Calculations on RhCoCu2Al6 (space group P3m1) with PBEsol (remark: without LO-TO splitting) yield a highest zone-center phonon of 374 cm⁻¹.
Calculations on TiRhGe (space group P63/mmc) with PBEsol (remark: without LO-TO splitting) yield a highest zone-center phonon of 317 cm⁻¹.